LDA run on PbSn2Te2Se (space group C2, no. 5) (remark: doubtful: it includes the strain energy of another functional's geometry) finished: energy relative to the composition-weighted average of PbSn2Te3 and PbSn2Se3 in their Immm forms = 13.75 meV/atom